Compound  Symmetry  Case  Method  Remark  Result  measured
Ga2Pt2SnY2  P1  -  r2SCAN meta-GGA  -  ΔH_f -0.98 eV atom⁻¹  -
ScPdNiGa  F-43m  neutral Sc-on-Pd antisite, 32-atom cell  r2SCAN meta-GGA  -  average outward movement of the atoms coordinating the defect site 0.089 Å; maximum atomic displacement in the host lattice 0.099 Å  -
Cd4MnS4Se  I-4  (100) surface, 18.3 Å film  HISS  -  largest atomic spin magnetic moment 4.540 μ_B  -
Au2Nb3  I4/mmm  Ru-for-Nb substitution (next to 2 Au and 12 Nb), 1 in 15  HSE06 hybrid DFT  -  average DOS within approximately ±0.4 eV of the Fermi level 0.475 states/eV per atom  -
Ba2OP2Sr2  I4/mmm  -  SevenNet-l3i5 (machine-learned potential)  -  ΔH_f -1.57 eV atom⁻¹  -
Cu2Sn3(0001) surface  R-3c  5.2 Å film  HISS  -  calculated bandgap energy 0.00 eV  -
BBi2Sc4  I4/mmm  Si-for-Bi substitution, 1 in 10  N12  doubtful: it includes the strain energy of another functional's geometry  energy of substitution 0.33 eV  -
As2La6Sb3Te  C2/m  neutral La vacancy (next to 3 As and 3 Sb), 36-atom cell  DFT-LDA  -  average DOS within approximately ±0.4 eV of the Fermi level 0.275 states/eV per atom  -
Mo3NbSe6Te2  P3m1  neutral Se interstitial, 36-atom cell  r2SCAN meta-GGA  -  average DOS within approximately ±0.4 eV of the Fermi level 0.251 states/eV per atom  -
Y2Sc2GaN5  R3m  Mn substituting for Sc (site 2 of 2), 1 in 6  GGA-PBEsol  doubtful  energy of substitution 4.21 eV  -
HfS2Se2Sn  P3m1  -  SOGGA11  -  calculated largest energy gap near the Fermi level 0.837 eV; calculated highest occupied to lowest unoccupied eigenvalue gap 0.837 eV  -
Pt2RhSc4Zn(10-10) surface  R-3m  6.6 Å film  GGA-PBEsol  -  electron work function 3.48 eV  -
MnFePdNi  Cm  neutral Ni-on-Pd antisite, 32-atom cell, from the pure elements  PET-OMat-S (machine-learned potential)  -  defect formation enthalpy ΔH_f 0.10 eV  -
scheelite lutetium lithium fluoride  -  -  HSE06@PBE  -  calculated bandgap energy 10.29 eV  band gap = 11.0 eV (scheelite)
Al4CuNiRu2(100) surface  I4mm  10.0 Å film  r2SCAN meta-GGA  -  surface energy γ 2.10 J/m^2  -
LiAg2SbS4  I-4  neutral Ag vacancy (site 2 of 2), 32-atom cell, from the pure elements  AM05  doubtful: it includes the strain energy of another functional's geometry  defect formation enthalpy ΔH_f 1.11 eV  -